We ran r2SCAN+rVV10 on the reaction Si-O + CH3OH → Si-OCH3 + H-O of one molecule with one Si-O bond in Zn2SiO4 glass (for cleavage of one typical Si–O bond of length 1.62 Å, Si center bound to 4 O, departing O bound to 1 Si and 2 Zn, angles at O of 120° and 141° to the bond) (remark: a learned potential made the glass; other bonds change too) and found that its ZPE correction to the energy of the unreacted molecule next to the bond (relative to the free gas and bare glass) is 0.13 eV and its ΔE_ZPE for the reaction (starting from the free gas and the empty glass) is 0.15 eV.

We ran r2SCAN+rVV10 on the reaction Sn-O + H2 → Sn-H + H-O of one molecule with one Sn-O bond in SnO2 glass (single reaction site chosen for low E_TS and low E_product, 1.93 Å bond, first shell of attacked Sn: 5 O, of leaving O: 2 Sn, θ(Sn–O–Sn) = 128°) (remark: a learned potential made the glass) and found that its ZPE correction to the energy of the unreacted molecule next to the bond (relative to the free gas and bare glass) is 0.17 eV.

When the reaction Hf-O + H2 → Hf-H + H-O of one molecule with one Hf-O bond in Hf2Si2O5N2 glass (single typical site: bond length 2.17 Å, Hf under attack with 6 O and 1 N neighbors, departing O with 1 Si and 2 Hf neighbors at 98° and 121° to the bond) is calculated with r2SCAN+rVV10 (remark: a learned potential made the glass), the ZPE correction to the energy of the unreacted molecule next to the bond (relative to the free gas and bare glass) is 0.19 eV.

We ran r2SCAN+rVV10 on the reaction Ti-O + CH3OH → Ti-OCH3 + H-O of one molecule with one Ti-O bond in amorphous TiO2 (at one 1.96 Å bond picked as typical, with the attacked Ti bonded to 6 O, and the leaving O to 3 Ti at angles of 99° and 102° to the bond) (remark: a learned potential made the glass; other bonds change too) and found that its ZPE correction to the energy of the unreacted molecule next to the bond (relative to the free gas and bare glass) is 0.12 eV.

When the reaction Si-O + HBr → Si-Br + H-O of one molecule with one Si-O bond in BPSG dielectric containing three boron and two phosphorus atoms per 14 silicon atoms (represented by Si28B6P4O75) (single reaction site picked for a low TS: breaking bond 1.62 Å, first shell of attacked Si 4 O, first shell of leaving O 2 Si, angle at leaving atom 137°) is calculated with r2SCAN+rVV10 (remark: the glass is a bond-switching model), the ZPE correction to the energy of the unreacted molecule next to the bond (relative to the free gas and bare glass) is 0.03 eV and the ΔE_ZPE for the reaction (starting from the free gas and the empty glass) is 0.14 eV.

We ran r2SCAN+rVV10 on the reaction Si-O + HBr → Si-Br + H-O of one molecule with one Si-O bond in Si40O40N18C10H14 model of amorphous SiOCN with 11 at.% hydrogen (one site selected for low final-state energy, d(Si–O) = 1.67 Å, ∠Si–O–Si = 153°, attacked Si with 3 O and 1 C neighbors, leaving O with 2 Si) (remark: the glass is a bond-switching model) and found that its ZPE correction to the energy of the unreacted molecule next to the bond (relative to the free gas and bare glass) is 0.04 eV and its ΔE_ZPE for the reaction (starting from the free gas and the empty glass) is 0.15 eV.

We ran r2SCAN+rVV10 on the reaction La-O + NH3 → La-NH2 + H-O of one molecule with one La-O bond in La2Hf2O7 glass (d(La–O) = 2.41 Å, site selected for a low-lying TS and product, La attacked (6 O neighbours), O leaving (1 Hf + 2 La, at 86° and 117° to the bond)) (remark: a learned potential made the glass; other bonds change too; the energy may include a settling of the glass) and found that its ZPE correction to the energy of the unreacted molecule next to the bond (relative to the free gas and bare glass) is 0.13 eV, its ZPE correction to the TS energy (relative to the gas-phase molecule and the empty glass) is -0.03 eV and its ΔE_ZPE for the reaction (starting from the free gas and the empty glass) is 0.06 eV.